Simulation summary

Within transition-state theory on ωB97M-V//r2SCAN+rVV10, the reaction O-H* + Ru(EtCp)2 → O-Ru(EtCp)* + EtCpH (Ru(EtCp)2 = bis(ethylcyclopentadienyl)ruthenium) at a full inhibitor layer of butylphosphonic acid (bound by BuPO3H2 + OH* → PC4H10O3* + H2O; 3.3 per nm²), less one molecule per cell, on OH-terminated amorphous HfO2 (6.7 OH nm⁻²) (1.19 nm² supercell, gas pressure 10 Pa) (remark: not checked against measurements; an unconfirmed saddle; one patch of a glass that a learned potential made; with estimated vibrations) is found to have a log10 of the net rate per site in s⁻¹, ignoring competing reactions (150 °C) of -15.6, a log10 of the net rate per site in s⁻¹, ignoring competing reactions (250 °C) of -11.1 and a log10 of the net rate per site in s⁻¹, ignoring competing reactions (350 °C) of -9.5. Within transition-state theory on r2SCAN+rVV10, the reaction O-H* + WF6 → O-WF5* + HF at a full inhibitor layer of acetic acid (bound by AcOH + OH* → C2H3O2* + H2O; 3.4 per nm²), less one molecule per cell, on OH-terminated amorphous SiO2 (4.1 OH nm⁻²) (1.45 nm² supercell, gas pressure 10 Pa) (remark: not checked against measurements; one patch of a glass that a learned potential made; the slab has a lower form; with estimated vibrations) is found to have a log10 of the net rate per site in s⁻¹, ignoring competing reactions (250 °C) of -3.7, a log10 of the net rate per site in s⁻¹, ignoring competing reactions (400 °C) of -2.8 and a log10 of the net rate per site in s⁻¹, ignoring competing reactions (550 °C) of -2.2.